formula & space group & functional & result \\
\hline
In$_{3}$Rh$_{4}$Sc (116) surface & I4/mmm, #139 & r2SCAN+rVV10 & work function 4.37 eV \\
Cd2ZnTe2Se & Cmc21 & phonons at Γ and the response to a field (r2SCAN+rVV10) & AMSET input static dielectric constant ε$_{0}$ 10.2; effective polar optical phonon energy ħω_po 23 meV \\